{"compound": "OH-terminated amorphous HfO2 (6.7 OH nm⁻²)", "system": "reaction [C4H9S]* + HfCp(OMe)3 → OMe* + [C4H9S]Hf(C5H5)(OMe)2 (HfCp(OMe)3 = (cyclopentadienyl)trimethoxohafnium) at a full inhibitor layer of butanethiol (bound by BuSH + OH* → C4H9S* + H2O; 3.3 per nm²), 1.19 nm² supercell", "method": "rev-vdW-DF2//r²SCAN+rVV10", "remark": "not checked against measurements; from a constrained structure, not a true saddle; one patch of a glass that a learned potential made", "energy of the transition state with respect to the separated reactants [eV]": -0.16, "activation barrier from the adsorbed state [eV]": 0.49}
{"compound": "pristine W(110)", "system": "reaction MoO2Cl2 → MoO2Cl* + Cl* at a full inhibitor layer of aniline (bound by aniline → C6H6N* + ½ H2; 2.7 per nm²), less one molecule per cell,, 1.48 nm² supercell", "method": "rev-vdW-DF2//r²SCAN+rVV10", "remark": "not checked against measurements", "energy of the transition state with respect to the separated reactants [eV]": -4.77, "activation barrier from the adsorbed state [eV]": 0.39, "ΔE_rxn (separated reactants → adsorbed products) [eV]": -4.90}
{"compound": "pristine Cu(111)", "system": "reaction [C4H7O2]* + HfCp(NMe2)3 → NMe2* + [C4H7O2]Hf(C5H5)(NMe2)2* (HfCp(NMe2)3 = (cyclopentadienyl)tris(dimethylamido)hafnium) at a full inhibitor layer of butanoic acid (bound by nPrCOOH → C4H7O2* + ½ H2; 6.1 per nm²), less one molecule per cell,, 1.48 nm² supercell", "method": "rev-vdW-DF2//r²SCAN+rVV10", "remark": "not checked against measurements; a structure isn't fully relaxed; a surface atom is drawn up, over an unknown barrier; from a constrained structure, not a true saddle", "energy of the transition state with respect to the separated reactants [eV]": 3.48, "activation barrier from the adsorbed state [eV]": 4.01}
{"compound": "TiN(100) (clean surface)", "system": "reaction [C7H5O2]* + Ru(tmm)(CO)3 → [C7H5O2]Ru(tmm)(CO)2* + CO (Ru(tmm)(CO)3 = tricarbonyl(trimethylenemethane)ruthenium) at a full inhibitor layer of benzoic acid (bound by PhCOOH → C7H5O2* + ½ H2; 5.6 per nm²), less one molecule per cell,, 1.78 nm² supercell", "method": "optB88-vdW//r²SCAN+rVV10", "remark": "not checked against measurements; from a constrained structure, not a true saddle", "energy of the transition state with respect to the separated reactants [eV]": 6.82, "activation barrier from the adsorbed state [eV]": 7.33}
{"compound": "pristine Rh(111)", "system": "reaction Ru(EtCp)2 → C14H17Ru* + H* (by C-H scission; Ru(EtCp)2 = bis(ethylcyclopentadienyl)ruthenium) at a full inhibitor layer of butanethiol (bound by BuSH → C4H9S* + ½ H2; 7.0 per nm²), 0.99 nm² supercell", "method": "r²SCAN+rVV10", "remark": "not checked against measurements; a surface atom is drawn up, over an unknown barrier; from a constrained structure, not a true saddle; r2SCAN+rVV10's magnetism here may be an artefact", "energy of the transition state with respect to the separated reactants [eV]": 4.84, "activation barrier from the adsorbed state [eV]": 5.45, "ETS(inhibited) − ETS(uninhibited), each at its best site [eV]": 6.69}
{"compound": "pristine Ru(0001)", "system": "reaction C4H10N* + H2 → BuNH2 + H* at a full inhibitor layer of butylamine (bound by BuNH2 → C4H10N* + ½ H2; 2.5 per nm²), 1.57 nm² supercell", "method": "RPBE//r²SCAN+rVV10", "remark": "r2SCAN+rVV10 missed its lab check on layers' densities and losses; a lower path may exist", "energy of the transition state with respect to the separated reactants [eV]": 0.57, "maximum activation energy from any minimum along the reaction path [eV]": 0.32}
{"compound": "CoSi2(111) (bare, Si-Co-Si termination)", "system": "reaction Ru(tmm)(CO)3 → Ru(tmm)(CO)2* + CO* (Ru(tmm)(CO)3 = tricarbonyl(trimethylenemethane)ruthenium) at a full inhibitor layer of (dimethylamino)trimethylsilane (bound by SiMe3(NMe2) → SiC5H14N* + H*; 2.7 per nm²), 1.10 nm² supercell", "method": "optB88-vdW//r²SCAN+rVV10", "remark": "not checked against measurements; a higher saddle may lie on the way; a spectator ligand has slipped on or left its metal; from a constrained structure, not a true saddle; the top may be a constrained point on the way into the layer", "energy of the transition state with respect to the separated reactants [eV]": 1.85, "activation barrier from the adsorbed state [eV]": 2.52, "ETS(inhibited) − ETS(uninhibited), each at its best site [eV]": 3.26}
{"compound": "amorphous Si3N4, surface groups: 4.3 NH2/nm² + 4.3 NH/nm²", "system": "reaction [C9H21NO3Si]H* + Hf(NMe2)4 → [C9H21NO3Si]Hf(NMe2)3* + HNMe2 (Hf(NMe2)4 = tetrakis(dimethylamido)hafnium) at a full inhibitor layer of (3-aminopropyl)triethoxysilane (bound by APTES → SiC9H22NO3* + H*; 1.7 per nm²), less one molecule per cell,, 1.16 nm² supercell", "method": "ωB97M-V//r²SCAN+rVV10", "remark": "not checked against measurements; its edge-sharing tetrahedra may be unusually reactive; one patch of a glass that a learned potential made; the slab has a lower form", "energy of the transition state with respect to the separated reactants [eV]": 0.48, "activation barrier from the adsorbed state [eV]": 1.80, "ΔE_rxn (separated reactants → adsorbed products) [eV]": -0.31, "E(separated products) − E(separated reactants) [eV]": -0.44}
{"compound": "(0001)-oriented 4H-SiC whose topmost Si atoms each carry one chemisorbed H", "system": "reaction Si-H* + Ru(PhEt)(Et-chd) → Si-Ru(PhEt)(Et-chd·H)* (Ru(PhEt)(Et-chd) = (1-ethyl-1,4-cyclohexadiene)(ethylbenzene)ruthenium), 0.98 nm² supercell", "method": "HSE06-D3(BJ)//r²SCAN+rVV10", "remark": "r2SCAN+rVV10 missed its lab check on barriers; a lower path may exist; its electronic state is in doubt; on the hexagonally stacked one of this polytype's two terraces; the path was followed in a higher electronic state; the saddle may be that of another motion", "energy of the transition state with respect to the separated reactants [eV]": 2.25}
{"compound": "bare Pnma-NiSi(010) (b < a, c)", "system": "reaction Hf(NMe2)4 → C8H23HfN4* + H* (by C-H scission; Hf(NMe2)4 = tetrakis(dimethylamido)hafnium) at a full inhibitor layer of aniline (bound by aniline → C6H6N* + H*; 2.7 per nm²), less one molecule per cell,, 1.13 nm² supercell", "method": "rev-vdW-DF2//r²SCAN+rVV10", "remark": "not checked against measurements; an unconfirmed saddle; the slab has a lower form", "energy of the transition state with respect to the separated reactants [eV]": 0.35, "activation barrier from the adsorbed state [eV]": 1.34, "ETS(inhibited) − ETS(uninhibited), each at its best site [eV]": 2.07}
{"compound": "pristine Pt(111)", "system": "reaction HfCl4 → HfCl3* + Cl* at a full inhibitor layer of butylphosphonic acid (bound by BuPO3H2 → PC4H10O3* + ½ H2; 4.8 per nm²), 1.67 nm² supercell", "method": "r²SCAN+rVV10", "remark": "not checked against measurements; from a constrained structure, not a true saddle; the inhibitors move aside, over an unknown barrier", "energy of the transition state with respect to the separated reactants [eV]": 1.05, "activation barrier from the adsorbed state [eV]": 2.02, "ETS(inhibited) − ETS(uninhibited), each at its best site [eV]": 2.73}
{"compound": "amorphous Al2O3 with 7.2 OH per nm²", "system": "reaction Si2H6 → SiH2(SiH3)* + H* (with one of the surface's OH pulled off it and onto the Si, so that the unit has no bond to the surface), 1.11 nm² cell", "method": "optB88-vdW//r²SCAN+rVV10", "remark": "r2SCAN+rVV10 missed its lab check on barriers; a lower path may exist; one patch of a glass that a learned potential made; the saddle may be that of another motion; the slab has a lower form", "energy of the transition state with respect to the separated reactants [eV]": 0.79}
{"compound": "OH-terminated amorphous SiO2 (4.1 OH nm⁻²)", "system": "reaction O-[C3H9Si]* + Co(iPr-amd)2 → O-Co(iPr-amd)* + [C3H9Si]iPr-amd (Co(iPr-amd)2 = bis(N,N'-diisopropylacetamidinato)cobalt) at a full inhibitor layer of (dimethylamino)trimethylsilane (bound by SiMe3(NMe2) + H* → SiC3H9* + C2H7N; 2.8 per nm²), less one molecule per cell,, 1.45 nm² supercell", "method": "HSE06-D3(BJ)//r²SCAN+rVV10", "remark": "not checked against measurements; a higher saddle may lie on the way; an unconfirmed saddle; one patch of a glass that a learned potential made; the slab has a lower form", "energy of the transition state with respect to the separated reactants [eV]": 2.73, "activation barrier from the adsorbed state [eV]": 3.58}
{"compound": "wurtzite CoO(0001) with 5.7 bridging OH per nm² (a model of native cobalt oxide)", "system": "reaction O-[C6H11]* + HfCl4 → O-HfCl3* + [C6H11]Cl* at a full inhibitor layer of 3-hexyne (bound by hexyne + H* → C6H11*; 2.8 per nm²), less one molecule per cell,, 1.40 nm² supercell", "method": "r²SCAN+rVV10", "remark": "not checked against measurements; an unconfirmed saddle", "energy of the transition state with respect to the separated reactants [eV]": -0.09, "activation barrier from the adsorbed state [eV]": 2.98}
{"compound": "non-crystalline RuO2 skin on Ru(0001) carrying 3.8 OH groups per nm² (native oxide of ruthenium, modelled)", "system": "reaction MoO2Br2 → MoO2Br* + Br*, 1.57 nm² supercell", "method": "r²SCAN+rVV10", "remark": "this method missed its lab check on barriers; one patch of a glass that a learned potential made; the saddle may be that of another motion", "energy of the transition state with respect to the separated reactants [eV]": -1.08}
{"compound": "hydroxylated (0001) surface of wurtzite ZnO with 5.6 bridging OH groups per nm²", "system": "reaction O-H* + HfCl4 → O-HfCl3* + HCl at a full inhibitor layer of butanethiol (bound by BuSH + OH* → C4H9S* + H2O; 5.5 per nm²), less one molecule per cell,, 1.44 nm² supercell", "method": "rev-vdW-DF2//r²SCAN+rVV10", "remark": "not checked against measurements; from a constrained structure, not a true saddle; the polar slab has an unscreened field; the top may be a constrained point on the way into the layer", "energy of the transition state with respect to the separated reactants [eV]": 0.15, "ETS(inhibited) − ETS(uninhibited), each at its best site [eV]": 2.55}
{"compound": "hydroxylated h-La2O3(0001) with 10.0 OH nm⁻²", "system": "reaction [C6H6N]* + HfCl4 → Cl* + [C6H6N]HfCl3 at a full inhibitor layer of aniline (bound by aniline + OH* → C6H6N* + H2O; 3.3 per nm²), 1.20 nm² supercell", "method": "optB88-vdW//r²SCAN+rVV10", "remark": "not checked against measurements; from a constrained structure, not a true saddle; the constraint may raise the top; the products lie above the transition state; the slab has a lower form; the surface has many forms, and lower ones may exist", "energy of the transition state with respect to the separated reactants [eV]": -0.38}
{"compound": "amorphous MoO3 with 4.1 OH per nm² (a model of molybdenum's native oxide)", "system": "reaction O-[C5H5N]* + MoO2Cl2 → O-MoOCl2(O[C5H5N])* at a full inhibitor layer of pyridine (bound by pyridine → C5H4N* + H*; 2.0 per nm²), less one molecule per cell,, 1.46 nm² cell", "method": "r²SCAN+rVV10", "remark": "not checked against measurements; a lower path may exist; a structure isn't fully relaxed; from a constrained structure, not a true saddle; its electronic state is in doubt; one patch of a glass that a learned potential made", "energy of the transition state with respect to the separated reactants [eV]": 1.03, "activation barrier from the adsorbed state [eV]": 2.21}
{"compound": "pristine Mo(110)", "system": "reaction CoCp2 → Co(C5H5)* + C5H5* (CoCp2 = bis(cyclopentadienyl)cobalt), 1.12 nm² supercell", "method": "r²SCAN+rVV10", "remark": "this method missed its lab check on barriers; from a constrained structure, not a true saddle", "energy of the transition state with respect to the separated reactants [eV]": -2.86}
{"compound": "amorphous InGaZnO4 with 6.9 OH per nm²", "system": "reaction O-H* + Ru(EtCp)2 → O-Ru(EtCp)* + EtCpH (Ru(EtCp)2 = bis(ethylcyclopentadienyl)ruthenium) at a full inhibitor layer of aniline (bound by aniline + OH* → C6H6N* + H2O; 4.3 per nm²), less one molecule per cell,, 1.16 nm² cell", "method": "HSE06-D3(BJ)//r²SCAN+rVV10", "remark": "not checked against measurements; a spectator ligand has slipped on or left its metal; from a constrained structure, not a true saddle; one patch of a glass that a learned potential made; the slab has a lower form", "energy of the transition state with respect to the separated reactants [eV]": 3.00, "ETS(inhibited) − ETS(uninhibited), each at its best site [eV]": 2.28}
{"compound": "model native oxide of W: a-WO3, 4.1 OH nm⁻²", "system": "reaction [C4H9O3P]H* + MoO2Cl2 → [C4H9O3P]MoO2Cl* + HCl at a full inhibitor layer of butylphosphonic acid (bound by BuPO3H2 + OH* → PC4H10O3* + H2O; 1.4 per nm²), 1.46 nm² supercell", "method": "ωB97M-V//r²SCAN+rVV10", "remark": "not checked against measurements; one patch of a glass that a learned potential made", "energy of the transition state with respect to the separated reactants [eV]": -0.08, "activation barrier from the adsorbed state [eV]": 0.62, "ΔE_rxn (separated reactants → adsorbed products) [eV]": -0.50, "E(separated products) − E(separated reactants) [eV]": -0.16}
{"compound": "Si0.5Ge0.5(100) with Si-OH and Ge-H on every dimer, zigzagging between the two sides of the row", "system": "reaction O-H* + Ru(EtCp)2 → O-Ru(EtCp)* + EtCpH (Ru(EtCp)2 = bis(ethylcyclopentadienyl)ruthenium) at a full inhibitor layer of (dimethylamino)trimethylsilane (bound by SiMe3(NMe2) + H* → SiC3H9* + C2H7N; 3.3 per nm²), less one molecule per cell,, 1.22 nm² supercell", "method": "HSE06-D3(BJ)//r²SCAN+rVV10", "remark": "not checked against measurements; one random arrangement of the alloy", "energy of the transition state with respect to the separated reactants [eV]": 1.62, "activation barrier from the adsorbed state [eV]": 2.61, "ETS(inhibited) − ETS(uninhibited), each at its best site [eV]": 0.43, "ΔE_rxn (separated reactants → adsorbed products) [eV]": 1.43, "E(separated products) − E(separated reactants) [eV]": 1.93}
{"compound": "bare cubic TaN(100), distorted", "system": "reaction [C4H9O3P]H* + HfCl4 → [C4H9O3P]HfCl3* + HCl at a full inhibitor layer of butylphosphonic acid (bound by BuPO3H2 → PC4H10O3* + ½ H2; 5.2 per nm²), less one molecule per cell,, 1.54 nm² cell", "method": "optB88-vdW//r²SCAN+rVV10", "remark": "not checked against measurements; from a constrained structure, not a true saddle; its electronic state is in doubt; the ideal slab's distortion is peculiar to this cell; the reference layer relaxed to a lower form", "energy of the transition state with respect to the separated reactants [eV]": 1.26, "activation barrier from the adsorbed state [eV]": 2.01}